Calculated properties

An O atom (bonded to 3 In and 1 Ga; 3.29 Å from the defect) at an O vacancy (charge 0; the missing O was bonded to 1 In, 1 Ga and 1 Zn; nearest metals Zn at 1.5 Å, In at 1.6 Å, Ga at 2.6 Å, Ga at 3.3 Å and In at 3.7 Å) in amorphous InGaZnO₄ quenched at 3 K/ps was studied in HSE06 on r2SCAN geometries (remark: such values missed their lab check; a learned potential made the glass), where its oxygen-17 quadrupolar coupling C_Q equals 3.51 MHz.

Within DFT-r2SCAN, Ag_Ti in a-Ru₅₀Ti₅₀ (arithmetic mean over sites) (remark: not checked against measurements; a learned potential made the glass; only 1 site gave a value) is found to have an energy of substitution with Ag and Ti chemical potentials taken from the bulk elements of 1.83 eV.

Within a mean-field microkinetic model on RPBE//rev-vdW-DF2 (worse than guessing on published processes), two-step (AB) thermal ALD of Ir on single-crystal Ir(100), A = Ir(CH₂CHCH₂)₃, B = O₃ (doses: 10 Pa for 2 s then 100 Pa for 10 s, with 5 s purges) (remark: this model missed its lab check; the model has no sink for the precursor's carbon, so any that stays limits growth; etching; that may be false, as this functional puts deposition too far uphill; etching may be this functional's error) is found to have a net Ir growth per cycle at 100 °C of -1500 atoms/nm², a net Ir growth per cycle at 200 °C of -1.5e+07 atoms/nm², a net Ir growth per cycle at 300 °C of -1.2e+07 atoms/nm² and a net Ir growth per cycle at 400 °C of -1e+07 atoms/nm².

An H atom (neighbours Ga at 1.55 Å (which has 3 O); nearest O at 2.48 and 2.55 Å) at an O vacancy holding one H (charge -1; as H on metal; the missing O was bonded to 1 In and 2 Ga; nearest metals Ga at 1.6 Å, In at 1.7 Å, Ga at 2.1 Å, In at 3.5 Å and In at 3.6 Å) in amorphous oxide with a metal composition of In:Ga:Zn = 4:1:1 was studied in LAK on r2SCAN geometries (remark: such values missed their lab check, which had only other elements; a learned potential made the glass; it may ionize in a larger cell; metals trap two of the electrons, and in HSE06 such forms are almost never as stable as charge +1), where its ²H QCC (C_Q) equals 0.080 MHz and its quadrupolar asymmetry equals 0.04.

Hf on La's site next to Y on La's site in hexagonal La2O3 (P-3m1) (charge 0, spin 1/2, about C1 symmetry, nucleus: Y with 5 O at 2.22 to 2.43 Å, part of the defect, 3.58 Å from the atom with the most spin) was studied in DFT-HSE06 (remark: the isotropic part lacks core polarization), where its ⁸⁹Y hyperfine A-tensor eigenvalue of smallest magnitude equals 0.78 MHz, its ⁸⁹Y hyperfine A-tensor eigenvalue of second-largest magnitude equals 1.03 MHz and its largest-magnitude principal value of the ⁸⁹Y hyperfine tensor equals -2.73 MHz.

Within DFT-r2SCAN, substitutional Zr on the Al site at the Σ3 (111)[1-10] symmetric tilt grain boundary of CsCl-type IrAl (segregation site: most open Al, boundary area per solute atom = 0.62 nm²) (remark: not checked against measurements) is found to have a solute binding energy relative to a substitutional site in bulk IrAl, negative if bound of -2.49 eV.

the elementary step HCHO(ad) → HCO(ad) + H(ad) on acac-modified Mo(110) (ligand density 2.3 nm⁻²) (1.75 nm² cell, acac: acetylacetonate) was studied in rev-vdW-DF2 (remark: not checked against measurements; the layer rearranges into a higher form than its reference, and a lower one may exist; the layer has a lower arrangement that the search missed), where its energy of reaction with all species adsorbed separately equals -0.42 eV.

Within DFT-r2SCAN, interstitial Ta at the perfect 60° dislocation in Si (#227) (Burgers vector 1/2⟨110⟩, line along ⟨110⟩, glide plane (111), core structure: glide set, with a 5/7 ring and its core atoms paired along the line, one defect per 15.4 Å of line) is found to have a shortest interatomic distance from Ta in the bulk crystal (charge state 0) of 2.45 Å, a q_Löwdin(Ta), bulk, defect charge 0 of 0.03 e, a Hirshfeld μ(Ta), bulk site, charge state 0 of 0.33 Bohr magnetons and a relaxation volume in the bulk, charge state 0 of 6.5 Å^3.

Within DFT (LDA), a CuInP2S6-type monolayer of CuGaP2S6 in its polar form (dipole pointing up, out-of-plane field D/ε0, positive pointing up, clamped ions) (remark: not checked against measurements) is found to have a calculated band gap under an applied electric field of -2 V/nm of 1.606 eV, a calculated band gap under an applied electric field of -1 V/nm of 1.616 eV, a calculated band gap under an applied electric field of -0.4 V/nm of 1.622 eV, a calculated band gap under an applied electric field of 0 V/nm of 1.626 eV, a calculated band gap under an applied electric field of 0.4 V/nm of 1.623 eV and a calculated band gap under an applied electric field of 1 V/nm of 1.618 eV.

A surface Hf atom (bonded to 5 O and F, and to N of the adsorbate; 3.3 Å below the adsorbate-free surface's top heavy atom) beside intact adsorbed Hf(NMe2)4 on amorphous HfO2 with 6.7 F per nm² (coverage 0.84 per nm²) was studied in HSE06 ΔSCF on r2SCAN+rVV10 geometries (remark: its lab check passed, but had no case like this; one small patch, and a learned potential made the glass; the surface is metastable, as it has a lower form; less sure for a transition metal in a compound), where its Hf 4f7/2 core-level shift with respect to the substrate line equals 0.44 eV.

Within r2SCAN on HSE06 geometries, a C_As-V_As pair in zinc-blende AsGa (#216) (charge +1, spin 1/2, about Cs symmetry, nucleus: C with 4 Ga at 1.98 to 2.08 Å, part of the defect, 6.28 Å from the atom with the most spin) (remark: this charge is never the stable one) is found to have a net unpaired spin inside the atomic Voronoi polyhedron of 0.002 electrons.

Within DFT-r2SCAN, Ta at an Al site of the [001] Σ5 (310) symmetric tilt grain boundary in θ-CuAl₂ (one impurity atom per 0.91 nm²) (remark: not checked against measurements) is found to have a lowest segregation energy, referenced to a substitutional site in bulk CuAl₂ (negative values favour segregation) of -0.40 eV.

Within RPBE on r2SCAN geometries, the recoil ejection of S from the surface of copper (111) (clean starting surface, added sulfur coverage 4.6 nm⁻²) (PKA: outermost S with 3 S–Cu bonds to the surface, direction: outward normal, cell: 0.66 nm², temperature: 0 K) (remark: the same calculation in r2SCAN missed its lab check on differences between elements' cohesive energies) is found to have a ΔE for removal of neutral S to infinity (all atoms frozen) of 3.89 eV.

The mean spectrum of 8 random O atoms in amorphous In-Ga-O with In:Ga = 2:1 (defect-free quenched configuration #5, spectral broadening 1 eV, measured ZnO peak used as the energy calibration standard) was studied in r2SCAN with a full core hole (remark: such values missed their lab check; a learned potential made the glass), where its photon energy at which the O K-edge absorption cross section first reaches 0.25 Mb equals 531.97 eV, its intensity-weighted mean energy of the O K-edge absorption (528–548 eV) equals 538.52 eV, its O K-edge NEXAFS peak position (1st of 2) equals 534.0 eV and its energy of the 2nd of 2 peaks in the O K-edge XANES equals 538.5 eV.

Within PBEsol on HSE06 geometries, a W_Ti center in rutile (O₂Ti) (charge 0, spin 1, about Cs symmetry, nucleus: W with 6 O at 1.87 to 1.99 Å, part of the defect, 3.61 Å from the atom with the most spin) (remark: transition-metal guests' couplings missed their lab check; the orbital term is left out, and may be large; the isotropic part lacks core polarization) is found to have a ¹⁸³W anisotropic HFCC (A∥ − A_iso)/2 of -9.05 MHz.

Within binary-encounter-Bethe (BEB) theory on G0W0 levels//ωB97X-D3(BJ), gaseous CFClBrI (name: bromochlorofluoroiodomethane) (remark: not checked against measurements) is found to have an electron-impact ionisation rate coefficient for Maxwellian electrons at kT = 2 eV of 4.5e-16 m³/s, an electron-impact ionisation rate coefficient for Maxwellian electrons at kT = 3 eV of 3.7e-15 m³/s, an electron-impact ionisation rate coefficient for Maxwellian electrons at kT = 5 eV of 2.3e-14 m³/s and an electron-impact ionisation rate coefficient for Maxwellian electrons at kT = 10 eV of 1.1e-13 m³/s.